{"compound": "I8 Li4 Pb1 Sn1", "space_group": "P-1, No. 2", "method": "HSEsol", "remark": "doubtful: it includes the strain energy of another functional's geometry", "E_mix (ref. Li2SnI4 and Li2PbI4, both C2/m) [meV atom⁻¹]": 0.143}